{"compound": "monoclinic GaTl2Cs3O6", "space_group": "C2/m, monoclinic", "method": "SevenNet-0 (machine-learned potential)", "ΔHf [eV/atom]": -1.08}
{"compound": "orthorhombic AlPtMo5Ti", "space_group": "Pmm2, orthorhombic", "system": "neutral Pt vacancy (VPt), 32-atom simulation cell, with respect to the elemental phases", "method": "OFR2", "remark": "doubtful: it includes the strain energy of another functional's geometry", "formation enthalpy [eV]": 4.19}
{"compound": "tetragonal Si4C", "space_group": "I4_1/amd, tetragonal", "method": "r2SCAN+D3(BJ)-ATM", "ΔHf [eV/atom]": 0.23}
{"compound": "Nb3Mo2Ru", "space_group": "Cmmm", "system": "(010) surface, 13.5 Å film", "method": "HISS", "remark": "doubtful", "mean density of states in a window of roughly ±0.2 eV centred on EF [states/eV per atom]": 0.467}